Simulation summary

When LiBa2Ge3 in P6/mmm is calculated with r2SCAN, the ΔEf is -0.64 eV/atom.
When NaRh2O4H in P-3m1 is calculated with r2SCAN, the ΔEf is -1.16 eV/atom.
When Li2YSn in F-43m is calculated with r2SCAN, the ΔEf is -0.45 eV/atom.
We ran r2SCAN+rVV10 on MnSbO4 in Cmmm and found that its ΔEf is -1.85 eV/atom.